Computed values

r2SCAN+rVV10 gives RbCsGeTe₃ (C2/m) an avg. Bader vol. (Cs) of 41.8 Å³, an avg. Bader vol. (Rb) of 31.0 Å³, an avg. Bader vol. (Ge) of 20.6 Å³ and an avg. Bader vol. (Te) of 54.0 Å³.